DFT results

optB88-vdW gives 1T-hafnium ditelluride (P-3m1, #164) a C13 of 11.06 GPa, a C33 of 33.41 GPa, a C44 of 11.52 GPa and a νH of 0.224.

DFT-r2SCAN gives NbCr4Al3 (P4/mmm, #123) a C13 of 81.39 GPa, a C33 of 242.1 GPa, a C44 of 113.8 GPa, a largest atomic spin magnetic moment of 2.929 μ_B, a mL (most magnetic element) of -0.009 μ_B and a νH of 0.209.

DFT-PBEsol predicts that SrNiSeO6 (P312) has a C13 of 64.14 GPa, a C33 of 148.8 GPa, a C44 of 47.38 GPa, a νH of 0.291, an isotropic aggregate VP of 6.303 km/s and a shear sound speed (polycrystalline) of 3.423 km/s.

DFT-PBEsol gives Fe9Al2Pt (P-3m1, #164) a C13 of 69.80 GPa, a C33 of 332.3 GPa, a C44 of 49.99 GPa, a largest atomic spin magnetic moment of 2.279 μ_B, a νH of 0.344 and an isotropic aggregate VP of 5.151 km/s.